Computed values

Q: What does PET-MAD-S 1.6 (machine-learned potential) give for PbMg2S2Se (P3m1)?
A: The formation enthalpy is -1.17 eV/atom.

Task: estimate the DFT-LDA result for WVS2Te2 (P-6m2) (remark: doubtful: it includes the strain energy of another functional's geometry).
Answer: formation enthalpy -0.64 eV/atom